Simulation summary

LDA gives LaYO3 (P-3m1) (+3.6% (0001) biaxial strain) a (0001) out-of-plane strain of -5.268 %.
PET-OMat-S (machine-learned potential) predicts that Zn5S4Se (R3m) (remark: without LO-TO splitting) has an ω_max(Γ) of 325 cm⁻¹.
LDA predicts that VW2PtS8 (P3m1) (under an applied pressure of 1 GPa) has a near-Fermi-level density of states (DOS, window half-width ≈ 0.4 eV) of 0.367 states/eV per atom and a largest local magnetic moment (spin contribution) of 0.000 Bohr magnetons.
PBE predicts that ordered Al0.5In0.5P0.5As0.5 (R3m) has a CBM effective mass of 0.08 m0.
AM05 predicts that PdInAl (F-43m) has a near-Fermi-level density of states (DOS, window half-width ≈ 0.2 eV) of 0.386 states/eV per atom and an average Fermi velocity of 11.21 10⁵ m/s.
PBE gives Cd2Zn4S3Te3 (Cm) (+3% biaxial (001) strain at constant perpendicular cell length) a CBM effective mass of 0.08 m0.
GFN1-xTB (tight binding) gives B2NP (R3m) an average volume per atom of 9.0 Å³/atom.
PBE gives ordered PbZr0.5Ti0.5O3 (P4mm) an average volume per atom of 14.2 Å³/atom.